Ga38As33 (P-4m2); r2SCAN+rVV10; theoretical density: 5.34 g cm⁻³; formation energy ΔEcp relative to the most competing phases: 21 meV atom⁻¹; crystal binding energy relative to isolated atoms: 3.43 eV per atom; DOS at the Fermi level: 0.05 per eV per atom
YbPdInGa (Pnma), (001) surface; r2SCAN (remark: on (001), next to Ga and Yb); r2SCAN H2(g) dissociative chemisorption barrier: 0.13 eV; r²SCAN barrier height ΔE‡ for dissociating adsorbed H2: 0.26 eV; r2SCAN transition-state energy for H2 dissociation: 0.13 eV
niobia (C2/m); HSE06; theoretical electronic band gap: 0.7 eV; vs measured: Nb2O5 (phase not stated): band gap 3.4 eV (approximate)
Rb2Ba3Mo3Re2O20 (I4_1/a); r2SCAN; cell volume per atom: 17 Å³ per atom